{"compound": "gas-phase dissociative electron attachment e⁻ + AuMe(NH3) → AuMe⁻ + NH3", "method": "PBE0-D3(BJ)//ωB97X-D3(BJ)", "remark": "not checked against measurements", "thermodynamic threshold energy at 0 K [eV]": 0.64}